DFT results

According to DFT-PBEsol, trigonal C3 Hf2 Zr1 in P-3m1, no. 164 has a ρλ along the c-axis of 28.33 10⁻¹⁶ Ω m².